DFT results

hexagonal diamond Si was studied in HSE06@PBE, where its calculated smallest direct gap equals 1.728 eV. Experimentally, Si (diamond, Fd-3m) has a smallest direct gap of 3.4 eV (approximate).